Computed values

HCOOH(ads) → HCO(ads) + OH(ads) on EtCp-precovered Ir(111) (1.9 (EtCp) per nm²), simulation cell of 1.61 nm² in the surface plane
functional: RPBE//rev-vdW-DF2
remark: any barrier to entering the layer is left out
apparent activation energy relative to the gas-phase reactant: 0.81 eV

reaction Rh(cod)(Cp)* → Rh(cod)* + (Cp)* on Rh(111) precovered with 1.3 (Cp) per nm², 1.57 nm² cell, cod: 1,5-cyclooctadiene
functional: rev-vdW-DF2
remark: this method missed its lab check on clean surfaces' barriers; the path may rise further; any barrier to entering the layer is left out; only an estimate, as no saddle converged
apparent activation energy relative to the gas-phase reactant: -0.62 eV

AlH$_{3}$(N(CH$_{3}$)$_{3}$)(a) → AlH$_{2}$(N(CH$_{3}$)$_{3}$)(a) + H(a) over Mo (110) at an I precoverage of 5.3 per nm², simulation cell of 1.12 nm² in the surface plane
functional: optB88-vdW//rev-vdW-DF2
remark: the same calculation in rev-vdW-DF2 missed its lab check on clean surfaces' barriers
apparent activation energy relative to the gas-phase reactant: -2.10 eV
TS energy shift, covered minus clean surface, gas-referenced: 1.23 eV

reaction Ni(CH2CHCH2)(Cp)* → Ni(CH2CHCH2)* + (Cp)* on Al/Ni-terminated NiAl(110) precovered with 3.0 (Cp) per nm², simulation cell of 1.64 nm² in the surface plane
functional: RPBE//rev-vdW-DF2
remark: the barrier may be too high, as the path starts above the reactants' lowest state; DFT didn't follow the whole path
apparent activation energy relative to the gas-phase reactant: 3.53 eV

SiH$_{4}$* → SiH$_{3}$* + H*, Ru(0001), 3.1 Me-amd nm⁻² precoverage, 1.59 nm² cell, Me-amd: N,N'-dimethylacetamidinate
functional: rev-vdW-DF2
remark: this method missed its lab check on clean surfaces' barriers; any barrier to entering the layer is left out
apparent activation energy relative to the gas-phase reactant: -1.89 eV

reaction Cu(hfac)(vtms)* → Cu(CF3C(O)CC(CF3)O)(vtms)* + H* on Al-terminated θ-CuAl2(001) precovered with 13.7 H per nm², 1.83 nm² cell, hfac: hexafluoroacetylacetonate, vtms: vinyltrimethylsilane, SiC5H12
functional: r²SCAN+rVV10//rev-vdW-DF2
remark: the same calculation in rev-vdW-DF2 missed its lab check on clean surfaces' barriers; the barrier may be far too high, as the path may not begin at the reactant's lowest pose; the surface itself rearranges; the layer rearranges into a higher form than its reference, and a lower one may exist; may include a further rebuilding of the surface
apparent activation energy relative to the gas-phase reactant: 0.65 eV

reaction SiH3N(CH3)2* → N(CH3)2* + SiH3* on Ru/Si-terminated CsCl-type RuSi(110) precovered with 12.3 F per nm², simulation cell of 0.97 nm² in the surface plane
functional: rev-vdW-DF2
remark: this method missed its lab check on clean surfaces' barriers; the layer has a lower arrangement that the search missed; the surface itself rearranges; counts from the reactant's rearranged layer; the top may be too high, as its layer is in a higher form than the reactant's; may include a further rebuilding of the surface; only an estimate, as no saddle converged
apparent activation energy relative to the gas-phase reactant: 4.60 eV
TS energy shift, covered minus clean surface, gas-referenced: 5.60 eV

SiH$_{2}$Cl$_{2}$* → SiH$_{2}$Cl* + Cl* on I-precovered, Si-terminated Mo$_{3}$Si(110) (5.9 I/nm²), simulation cell of 1.35 nm² in the surface plane
functional: rev-vdW-DF2
remark: this method missed its lab check on clean surfaces' barriers; the saddle has no imaginary mode on a rigid slab; the layer rearranges into a higher form than its reference, and a lower one may exist; any barrier to entering the layer is left out; DFT didn't follow the whole path
apparent activation energy relative to the gas-phase reactant: 1.59 eV

the reaction Co(acac)2* → Co(CH3C(O)CHC(CH2)O)(acac)* + H* on Si-terminated CoSi2(111) precovered with 2.7 acac per nm², 1.49 nm² cell, acac: acetylacetonate
functional: rev-vdW-DF2
remark: this method missed its lab check on clean surfaces' barriers; the barrier may be far too high, as the path may not begin at the reactant's lowest pose; the surface itself rearranges; the layer rearranges into a higher form than its reference, and a lower one may exist; the search may have missed a lower arrangement of the layer
apparent activation energy relative to the gas-phase reactant: 1.02 eV